With DFT-HSE06, we obtain for the cubic SrF2(111) surface (13.3 Å slab) a calculated bandgap of 8.2 eV.
Calculations on the HfGe2(001) surface (space group Cmcm, orthorhombic) (7.5 Å slab) with DFT-PBEsol yield an avg. NN distance rNN of 2.626 Å, a slab thickness between the outermost nuclei of 5.841 Å and a shortest interatomic distance of 2.540 Å.
With WC, we obtain for the GeSi2N4(010) surface (space group P21/m, monoclinic) (7.5 Å slab) (remark: doubtful: it includes the strain energy of another functional's geometry) a surface energy σ of 2.6 J/m2.
Calculations on the Si2CGe(11-20) surface (space group P3m1, trigonal) (5.2 Å slab) with optB88-vdW yield a D(E) averaged from about 0.2 eV below to about 0.2 eV above EF of 0.525 states/eV per atom.